Calculated properties

At the optB88-vdW level, Ba1 Cl1 H1 O1 in P63mc, hexagonal shows a computed Eg^dir of 4.923 eV.